First-principles data

compound & system & functional & remark & result \\
\hline
H_O in a-InGaZnO4 (cooling rate 3 K/ps) & site mean & HISS & a learned potential made the glass; not checked against measurements; in r2SCAN it would probably ionise first at some sites & minimum one-step diffusion barrier for H hopping between metal neighbors in the +1 charge state 1.84 eV; Ea,min of the single hop from H on metal to hydroxyl, q = +1 1.57 eV \\
H_i in a-In-Ga-Zn-O (In:Ga:Zn = 2:1:1) & mean of 6 sites, metal coordination of the hydroxyl O: 2 In + 1 Zn & HSE06 hybrid DFT & a learned potential made the glass; not checked against measurements & minimum single-hop proton migration barrier to another O, q = +1 0.60 eV \\